DFT results

formula & space group & system & theory & remark & total spin-up minus spin-down population of the Ir atoms [electrons] & total spin-up minus spin-down population of the O atoms [electrons] & total spin-up minus spin-down population of the Zr atoms [electrons] \\
\hline
monoclinic ZrO$_{2}$ & P2$_{1}$/c, #14 & Ir-for-Zr substitution, charge +1, spin 1, about C1 symmetry & hybrid DFT (HSE06) & the ground state is unsure & 1.26 & 0.71 & 0.02 \\